Task: estimate the r2SCAN meta-GGA result for Mn on Hf's site in monoclinic HfO2 [P21/c] (net spin 4 μB at charge +1 and 3 μB at charge 0) (remark: the spin is unsure; one charge would lose its carrier to a band; the host also self-traps holes; such energies were too low in their lab check).
Answer: vertical photoionization energy (hole release from charge +1) 0.86 eV